| Compound | Symmetry | Theory | Cell volume per atom [Å^3/atom] |
|---|---|---|---|
| TlIrS2 | R-3m | PET-OMAD-S (machine-learned potential) | 19.9 |
| CH4 | C2/c | HSE06+D3 | 9.0 |
| SnPb5C4Ge2 | P1 | DFT (LDA) | 20.2 |
| Mg3ZrRh4 | R-3m | PET-MAD-S 1.6 (machine-learned potential) | 15.4 |